[DFT-r2SCAN] In6GaSn [P-1]: plasma energy = 8.59 eV, √⟨v_F²⟩ = 13.3 ×10⁵ m/s, resistivity–mean free path product (ρλ) = 9.27 ×10⁻¹⁶ Ω m², lowest free-carrier plasma energy = 8.05 eV, highest plasma frequency ωp in any direction = 9.03 eV, ρλ product along the best axis = 8.42 ×10⁻¹⁶ Ω m²
[DFT-r2SCAN] Mo4ZnGaC2 [P-6m2]: magnitude of CQ(Ga) = 50.7 MHz, highest ν_NQR(Ga) = 25.4 MHz, main component Vzz of the EFG tensor at C = 0.02 ×10²¹ V/m²
[DFT-r2SCAN] Ba2Zn3In5 [Ibam]: per-atom electron population of the occupied In(5p) states = 2.7, centroid of the occupied In 5p PDOS (EF = 0) = -2.41 eV
[DFT-r2SCAN] Hf3Rh2C2 [I4/mmm]: per-atom electron population of the occupied Hf(5d) states = 2.8, centroid of the occupied Hf 5d PDOS (EF = 0) = -3.28 eV, per-atom electron population of the occupied Rh(4d) states = 8.2, centroid of the occupied Rh 4d PDOS (EF = 0) = -3.04 eV, per-atom electron population of the occupied C(2p) states = 3.3, centroid of the occupied C 2p PDOS (EF = 0) = -3.31 eV